Simulation summary

hybrid DFT (HSE06) run on CrBr2 (space group C2/m, #12) finished: calculated Eg (direct) = 2.93 eV
hybrid DFT (HSE06) run on MnSbO4 (space group Cmmm, #65) finished: calculated Eg (direct) = 3.47 eV
hybrid DFT (HSE06) run on ScGaSeS2 (space group Pmn21) finished: calculated Eg (direct) = 2.75 eV
hybrid DFT (HSE06) run on Ba2PbWO6 (space group Fm-3m, #225) finished: calculated Eg (direct) = 2.78 eV, D_calc = 7.75 g/cc, energy relative to competing phases = 112 meV per atom